DFT results

WMo2Al (space group P4_2/mmc), neutral antisite molybdenum on the aluminum sublattice (Mo_Al), 32-atom cell; HSE06; density of electronic states g(E) within roughly 0.4 eV on either side of the Fermi level 0.406 states/eV per atom
FePt (iron platinum) (space group Pmma), neutral iron vacancy (V_Fe), 32-atom cell; r²SCAN; density of electronic states g(E) within roughly 0.4 eV on either side of the Fermi level 0.708 states/eV per atom; spin polarization near the Fermi level -1.61 %; net spin magnetic moment per cell 3.014 μB; highest spin moment of any atom 3.358 μB
Pt16Au2Ag9 (space group Cm), middle pair; PBEsol; density of electronic states g(E) within roughly 0.4 eV on either side of the Fermi level 0.939 states/eV per atom; defect–defect interaction energy (negative if attractive) 0.008 eV
La5CoSn (space group P4/mmm), neutral Sn vacancy, 28-atom cell; HSE06; density of electronic states g(E) within roughly 0.4 eV on either side of the Fermi level 0.913 states/eV per atom
CaMn4Al8 (space group Immm); vdW-DF (remark: not the ground state; doubtful); density of electronic states g(E) within roughly 0.4 eV on either side of the Fermi level 0.739 states/eV per atom
Ca2Ir2Al3 (space group C2/m), neutral calcium vacancy (V_Ca), 28-atom cell; LDA; density of electronic states g(E) within roughly 0.4 eV on either side of the Fermi level 0.489 states/eV per atom
NpAl4 (space group C2/c), substitutional zinc impurity at the aluminum site (Zn_Al) (12-fold site), 1 in 24; r²SCAN (remark: not the ground state); density of electronic states g(E) within roughly 0.4 eV on either side of the Fermi level 0.449 states/eV per atom; spin polarization near the Fermi level 16.02 %; net spin magnetic moment per cell 24.09 μB; highest spin moment of any atom 3.719 μB
MgAg5Ga6 (space group C2/m), neutral Mg-on-Ag antisite (next to 6 Ag and 6 Ga), 36-atom cell; HSEsol; density of electronic states g(E) within roughly 0.4 eV on either side of the Fermi level 0.293 states/eV per atom